aqueous cleavage of the Si-H bond of Si(SiH3)(PH2)(OH)-H (a cluster model of silicon with phosphorus) by HF, 3 additional explicit water molecules, 1 M etchant, associative mechanism / DLPNO-CCSD(T)/CBS//B3LYP-D4 plus ωB97M-V/SMD solvation (remark: this method missed its lab check) / maximum Gibbs energy rise from the reactants or any minimum to a later transition state at 25 °C 75.0 kJ/mol / base-10 logarithm of the per-bond Eyring rate in s⁻¹ at 25 °C and an etchant concentration of 1 mol L⁻¹ -0.3
polar orthorhombic (space group No. 29) Hf<sub>0.5</sub>Zr<sub>0.5</sub>O<sub>2</sub> co-substituted with Gd (12.5% of cation sites) and Ti (6.25% of cation sites) plus compensating O-site vacancies (3.12% of O sites), σ = 0, single SQS configuration, Hf<sub>13</sub>Zr<sub>13</sub>Gd<sub>4</sub>Ti<sub>2</sub>O<sub>62</sub> / DFT (r2SCAN) (remark: not checked against measurements; the polar phase is strongly distorted) / orientationally averaged ε<sub>∞</sub> 4.84
a free-standing (100) film of 4 cation layers cut from cubic (Fm-3m) ZrO2, bare / r2SCAN+rVV10 (remark: not checked against measurements; the film left that phase as it relaxed, and what it became depends on the search) / mean surface M–(μ_2-O) bond distance 2.03 Å / average Bader charge on surface O atoms bonded to 2 cations -1.27 e / mean surface M–(μ_4-O) bond distance 2.26 Å / average Bader charge on surface O atoms bonded to 4 cations -1.34 e
tungsten diarsenide (C2/m), r2SCAN-optimized geometry with lattice parameters b < c < a / PBEsol + Boltzmann transport with a constant mean free path (remark: not checked against measurements) / transverse orbital magnetoresistance Δρ/ρ at Bλ = 100 T nm (averaged over three axes) 1.5 % / transverse orbital magnetoresistance Δρ/ρ at Bλ = 1000 T nm (averaged over three axes) 54 % / relative resistivity change from orbital motion in a longitudinal magnetic field, averaged over three axes at Bℓ = 100 T nm 0.79 % / relative resistivity change from orbital motion in a longitudinal magnetic field, averaged over three axes at Bℓ = 1000 T nm 24 %
As atom with a dangling bond and two back bonds to Ga near the boundary between Al₂O₃ and As-terminated (001) GaAs, top interface Al₂O₃/GaAs(001) with As termination, no. 1, 0.7 Å on the GaAs side / DFT (r2SCAN) (remark: one site in one model; the same calculation in HSE06 failed its lab check on Si and SiC) / E<sub>t</sub> − E<sub>v</sub> (+1/-1), GaAs 0.60 eV
Ir(111) surface with a 1/4 ML (2×2) oxygen overlayer in fcc hollow sites, O atom (in C5MoO5; bonded to C; O-C 1.15 Å; one of 2 alike) of reacted Mo(CO)6 (split into C5MoO5 (on Ir and O) and CO (on Ir)), surface coverage 0.98 nm⁻² / RPBE ΔSCF on r2SCAN+rVV10 geometries (remark: its lab check passed, but had no case like this; other products may be lower) / O 1s binding energy (referenced to the Fermi level, calibrated to one measured line) 531.75 eV
beta-Si3N4 (P63/m), P on N's site, on the 6h site with 3 Si neighbours at a mean 1.74 Å / DFT (r2SCAN) / Q<sub>Bader</sub>(P), q = +2 -0.86 e / Q<sub>Bader</sub>(P), q = +1 -1.57 e / Q<sub>Bader</sub>(P), q = 0 -2.07 e / Q<sub>Bader</sub>(P), q = -2 -2.06 e
methylated amorphous SiO<sub>2</sub> as a model for SiOCH, with 2.8 Si–CH<sub>3</sub> nm⁻² and 1.4 OH nm⁻², Si2Cl6 adsorbed on a full inhibitor layer of (dimethylamino)trimethylsilane (bound by SiMe3(NMe2) + H* → SiC3H9* + C2H7N; 0.7 per nm²), supercell area of 1.45 nm² / transition-state theory on HSE06-D3(BJ)//r2SCAN+rVV10 (remark: not checked against measurements; one patch of a glass that a learned potential made; the slab may have a lower form; with estimated vibrations) / log10 of the rate coefficient for molecular desorption in s⁻¹ at 250 °C 11.7 / log10 of the rate coefficient for molecular desorption in s⁻¹ at 400 °C 12.9